According to MS-PBEl, HfAu5 in Cmmm has an electronic DOS in a window of about ±0.2 eV centered on the Fermi energy of 0.430 states/eV per atom. According to r2SCAN, a neutral Au-on-Ni antisite in AuNiBi2 in P-3m1 (36-atom cell, from the pure elements) (remark: doubtful) has a defect formation enthalpy ΔH_f of 0.0 eV. At the r2SCAN level, C substituting for N in MgTaN2 in I41/amd (1 in 16) shows a substitution energy of 2.1 eV. At the PET-OMat-S+D3(BJ) (machine-learned potential) level, Bi substituting for Sn (BiSn) in Mg8SiSn3 in Pm-3m, no. 221 (1 in 6) shows a substitution energy of 0.3 eV.